Simulation summary

Within GGA-PBEsol, the band of the Si-Si stretch of Si bonded to three C and Si (mixed with the motion of the slab's own bonds; one mode per cell) at the reacting site after the step Si-H* + SiMe3(NMe2) → Si-SiMe3* + HNMe2 on Si(100)-(2×1), with one H on each dimer atom (1.2 nm² cell) (remark: the product may have lower forms; less sure, as it couples to atoms that were held) is found to have a harmonic wavenumber of 424 cm-1.